Calculated properties

wurtzite GaN, N vacancy, charge 0, spin 1/2, about Cs symmetry, nucleus: Ga with 3 N at 1.94 to 2.00 Å, 2.96 Å from the atom with the most spin
functional: PBEsol on HSE06 geometries
⁶⁹Ga quadrupolar coupling constant CQ: 25.3 MHz
atomic spin population (Voronoi partitioning): 0.120 electrons

monoclinic InGaZnO₄ (space group P2/m), native O interstitial, Ga and Zn ordered in rows, charge -1, spin 1/2, about Cs symmetry, nucleus: Ga with 5 O at 1.90 to 1.94 Å, 1.92 Å from the atom with the most spin
functional: r2SCAN on HSE06 geometries
remark: this charge is never the stable one; the state is in doubt
⁶⁹Ga quadrupolar coupling constant CQ: 15.8 MHz
atomic spin population (Voronoi partitioning): -0.002 electrons

monoclinic Ga₂O₃, N–N complex (N_O–N_O), charge -1, spin 1/2, on the O site with 3 Ga at a mean 1.87 Å and the O site with 3 Ga at a mean 1.87 Å, about C2h symmetry, nucleus: Ga with 1 N at 1.90 Å and 5 O at 1.97 to 2.15 Å, 1.9 Å from the atom with the most spin, mean of 2 alike
functional: PBEsol on HSE06 geometries
remark: this charge is never the stable one
⁶⁹Ga quadrupolar coupling constant CQ: -33.8 MHz
atomic spin population (Voronoi partitioning): 0.001 electrons